Within mBEEF, La6Sn2NO [Fm-3m, No. 225] is found to have a mean density of states in a window of roughly ±0.4 eV centred on E_F of 0.798 states/eV per atom.
Within HISS, a neutral missing Mg atom (8-fold site) in Mg4Rh5Zn [P4/mmm, No. 123] (40 atoms/cell) is found to have a mean density of states in a window of roughly ±0.4 eV centred on E_F of 0.358 states/eV per atom.
ZrNbTe4 [P-3m1, No. 164] was studied in DFT-LDA, where its mean density of states in a window of roughly ±0.4 eV centred on E_F equals 0.528 states/eV per atom.
Within r2SCAN meta-GGA, Ti2TaRu6Al3 [P-3m1, No. 164] is found to have a mean density of states in a window of roughly ±0.4 eV centred on E_F of 0.685 states/eV per atom.